Calculated properties

Compound	Symmetry	Case	Theory	Remark	Magnetic moment of Si (on the site nearest the fault plane) [μB]	Magnetic moment of Si (far from the fault) [μB]
titanium	P63/mmc, hexagonal	Si replacing Ti at the peak of the γ-surface path for a 1/3[-12-10] displacement on (10-10)	DFT-r2SCAN	this method probably overstates the magnetism	0.01	0.00